Computed values

1. tetragonal Ag₄Mg₂Ba [I4/mmm, #139]: GGA-PBEsol mean density of states in a window of roughly ±0.4 eV centred on E_F 0.382 states/eV per atom
2. L10 CoPt [P4/mmm], Ir substituting for Pt, 6.25% Ir: r²SCAN mean density of states in a window of roughly ±0.4 eV centred on E_F 0.833 states/eV per atom, spin polarization ratio near the Fermi energy -62.16 %, total spin moment m_s of the cell 38.86 μB, maximum local spin moment 2.142 μB
3. RuCo2Rh3Al6 [Pmm2]: SCAN mean density of states in a window of roughly ±0.4 eV centred on E_F 0.250 states/eV per atom
4. MnFe2Co4Pd2 [P3m1]: mBEEF mean density of states in a window of roughly ±0.4 eV centred on E_F 0.743 states/eV per atom, spin polarization ratio near the Fermi energy -55.39 %, maximum local spin moment 3.289 μB
5. Nb4N5 [I4/m], P substituting for N (4-fold site), 20% P: r²SCAN mean density of states in a window of roughly ±0.4 eV centred on E_F 0.431 states/eV per atom
6. rhombohedral AuPd₃Ca₂ [R3̄m, #166], neutral C interstitial, calculated in a cell of 24 atoms: r²SCAN mean density of states in a window of roughly ±0.4 eV centred on E_F 0.358 states/eV per atom
7. Mo3N2 [R-3m], C substituting for N, 1 in 14: LDA mean density of states in a window of roughly ±0.4 eV centred on E_F 0.522 states/eV per atom
8. orthorhombic PdNb₆Ta₅ [Immm, #71]: optPBE-vdW mean density of states in a window of roughly ±0.4 eV centred on E_F 1.046 states/eV per atom